First-principles data

| Crystal | Space group | System | Method | Remark | Result | measured |
|---|---|---|---|---|---|---|
| ZnInAsSe | #160 | - | r2SCAN | - | photon energy at which the absorption coefficient reaches 10 μm⁻¹ 2.272 eV; 589 nm reflectivity 29.70 %; refractive index at 589 nm 3.348; extinction coefficient k at 589 nm 0.383; refractive index at 193 nm 1.918; extinction coefficient k at 193 nm 2.099 | - |
| Ag6Si2O7 (silver disilicate) | #13 | +3% uniaxial strain along [010] | SCAN | - | photon energy at which the absorption coefficient reaches 10 μm⁻¹ 2.150 eV; 589 nm reflectivity 19.31 %; refractive index at 589 nm 2.475; extinction coefficient k at 589 nm 0.440; refractive index at 193 nm 1.867; extinction coefficient k at 193 nm 0.963 | - |
| Ag2CdSiS2Se2 | #5 | -0.8% biaxial strain in the (001) plane | r2SCAN | - | photon energy at which the absorption coefficient reaches 10 μm⁻¹ 2.789 eV; 589 nm reflectivity 22.79 %; refractive index at 589 nm 2.814; extinction coefficient k at 589 nm 0.174; refractive index at 193 nm 2.201; extinction coefficient k at 193 nm 1.514 | - |
| BaAgPS4 | #82 | - | r2SCAN | doubtful: it relaxed to a cell whose proportions differ from the given one's by over 8% | photon energy at which the absorption coefficient reaches 10 μm⁻¹ 3.307 eV; 589 nm reflectivity 16.42 %; refractive index at 589 nm 2.363; extinction coefficient k at 589 nm 0.000; refractive index at 193 nm 1.932; extinction coefficient k at 193 nm 1.245 | - |
| Rb2TeO2F4 | I4/m | -1.5% uniaxial strain along [100] | DD-r2SCANH | - | photon energy at which the absorption coefficient reaches 10 μm⁻¹ 9.605 eV; 589 nm reflectivity 2.846 %; refractive index at 589 nm 1.406; extinction coefficient k at 589 nm 0.000; refractive index at 193 nm 1.462; extinction coefficient k at 193 nm 0.000 | - |
| Pb2SnZnS4 | P4/mmm | - | r2SCAN | - | photon energy at which the absorption coefficient reaches 10 μm⁻¹ 1.729 eV; 589 nm reflectivity 45.98 %; refractive index at 589 nm 4.840; extinction coefficient k at 589 nm 1.317; refractive index at 193 nm 1.145; extinction coefficient k at 193 nm 1.819 | - |
| Sc2SSe2 | #109 | at 2 GPa | PBEsol | - | photon energy at which the absorption coefficient reaches 10 μm⁻¹ 2.300 eV; 589 nm reflectivity 27.93 %; refractive index at 589 nm 3.229; extinction coefficient k at 589 nm 0.188; refractive index at 193 nm 1.347; extinction coefficient k at 193 nm 1.300 | - |
| PbGeP2 | #122 | - | r2SCAN | - | photon energy at which the absorption coefficient reaches 10 μm⁻¹ 1.319 eV; 589 nm reflectivity 53.68 %; extinction coefficient k at 589 nm 2.889; refractive index at 193 nm 0.972; extinction coefficient k at 193 nm 2.327 | - |
| chalcopyrite CuBSe2 | #122 | -1.5% biaxial strain in the (001) plane | r2SCAN | - | photon energy at which the absorption coefficient reaches 10 μm⁻¹ 2.716 eV; 589 nm reflectivity 30.03 %; refractive index at 589 nm 3.425; extinction coefficient k at 589 nm 0.001; refractive index at 193 nm 2.707; extinction coefficient k at 193 nm 1.684 | - |
| CuAu-type copper indium disulfide | - | +0.8% biaxial strain in the (001) plane | evGW0@r2SCAN | - | photon energy at which the absorption coefficient reaches 10 μm⁻¹ 2.038 eV; 589 nm reflectivity 25.86 %; refractive index at 589 nm 2.960; extinction coefficient k at 589 nm 0.536; refractive index at 193 nm 2.388; extinction coefficient k at 193 nm 1.894 | unstrained CuInS2 (chalcopyrite, I-42d): refractive index = 2.6 |
| As2SSe2 | #12 | - | MN12-SX | doubtful | photon energy at which the absorption coefficient reaches 10 μm⁻¹ 1.702 eV | - |
| Co2CrGaO6 | R3 | -0.8% biaxial strain in the (0001) plane | PBEsol | - | photon energy at which the absorption coefficient reaches 10 μm⁻¹ 0.651 eV; 589 nm reflectivity 41.31 %; refractive index at 589 nm 2.151; extinction coefficient k at 589 nm 2.175; refractive index at 193 nm 1.770; extinction coefficient k at 193 nm 1.379 | - |
| Pb3CdSe4 | #38 | at 3 GPa | rev-vdW-DF2 | - | photon energy at which the absorption coefficient reaches 10 μm⁻¹ 1.370 eV; 589 nm reflectivity 51.87 %; refractive index at 589 nm 4.904; refractive index at 193 nm 1.010; extinction coefficient k at 193 nm 1.840 | - |
| Al6NP4As | #156 | at 8 GPa | M06-SX | - | photon energy at which the absorption coefficient reaches 10 μm⁻¹ 4.306 eV; 589 nm reflectivity 22.90 %; refractive index at 589 nm 2.835; extinction coefficient k at 589 nm 0.020; refractive index at 193 nm 2.572; extinction coefficient k at 193 nm 3.261 | - |
| beta-stannous sulfide | - | -0.8% uniaxial strain along [010] | TASK | - | photon energy at which the absorption coefficient reaches 10 μm⁻¹ 1.934 eV; 589 nm reflectivity 41.90 %; refractive index at 589 nm 4.455; extinction coefficient k at 589 nm 0.954; refractive index at 193 nm 1.335; extinction coefficient k at 193 nm 2.085 | unstrained SnS (orthorhombic): refractive index = 3.6 (single crystal, infrared, extrapolated to zero wavelength, excluding lattice and free-carrier parts, infrared reflection) |
| AlSe | Pnnm | - | HSE06 | - | photon energy at which the absorption coefficient reaches 10 μm⁻¹ 3.133 eV; 589 nm reflectivity 22.90 %; refractive index at 589 nm 2.835; extinction coefficient k at 589 nm 0.000; refractive index at 193 nm 2.116; extinction coefficient k at 193 nm 2.452 | - |
| ordered Mg0.75Cd0.25S | #215 | - | GW (G0W0 from HSE06) | - | photon energy at which the absorption coefficient reaches 10 μm⁻¹ 5.275 eV; 589 nm reflectivity 11.24 %; refractive index at 589 nm 2.009; extinction coefficient k at 589 nm 0.000; refractive index at 193 nm 2.669; extinction coefficient k at 193 nm 0.759 | - |
| Cu2MoSe4 | #121 | +3.6% shear strain between [100] and [001] | HSE06 | - | photon energy at which the absorption coefficient reaches 10 μm⁻¹ 2.134 eV; 589 nm reflectivity 37.01 %; refractive index at 589 nm 4.070; extinction coefficient k at 589 nm 0.377; refractive index at 193 nm 1.647; extinction coefficient k at 193 nm 1.547 | - |
| Cu2ZnSiSe4 | Pmn21 | at 1 GPa | r2SCAN | - | photon energy at which the absorption coefficient reaches 10 μm⁻¹ 2.612 eV; 589 nm reflectivity 27.18 %; refractive index at 589 nm 3.161; extinction coefficient k at 589 nm 0.224; refractive index at 193 nm 2.328; extinction coefficient k at 193 nm 1.992 | - |
| SrN6 | P21/m | +1.5% uniaxial strain along [100], other dimensions held | HSE06 | - | photon energy at which the absorption coefficient reaches 10 μm⁻¹ 5.621 eV; 589 nm reflectivity 10.01 %; refractive index at 589 nm 1.926; extinction coefficient k at 589 nm 0.000; refractive index at 193 nm 3.201; extinction coefficient k at 193 nm 1.495 | - |
| CuHg2AlTe4 | Pmn21 | -3% uniaxial strain along [100], other dimensions held | GW (G0W0 from HSE06) | - | photon energy at which the absorption coefficient reaches 10 μm⁻¹ 2.263 eV; 589 nm reflectivity 31.72 %; refractive index at 589 nm 3.542; extinction coefficient k at 589 nm 0.346; refractive index at 193 nm 1.844; extinction coefficient k at 193 nm 2.320 | - |
| CdZnSnO4 | #10 | - | HSEsol | - | photon energy at which the absorption coefficient reaches 10 μm⁻¹ 3.861 eV; 589 nm reflectivity 11.97 %; refractive index at 589 nm 2.058; extinction coefficient k at 589 nm 0.000; refractive index at 193 nm 2.135; extinction coefficient k at 193 nm 0.505 | - |
| ZnPb3O4 | #38 | - | GW (G0W0 from r2SCAN) | - | photon energy at which the absorption coefficient reaches 10 μm⁻¹ 2.399 eV; 589 nm reflectivity 23.33 %; refractive index at 589 nm 2.846; extinction coefficient k at 589 nm 0.234; refractive index at 193 nm 2.015; extinction coefficient k at 193 nm 1.349 | - |
| Ag2CuPS4 | #121 | - | HSE06 | - | photon energy at which the absorption coefficient reaches 10 μm⁻¹ 2.622 eV; 589 nm reflectivity 27.69 %; refractive index at 589 nm 3.220; extinction coefficient k at 589 nm 0.058; refractive index at 193 nm 2.295; extinction coefficient k at 193 nm 1.351 | - |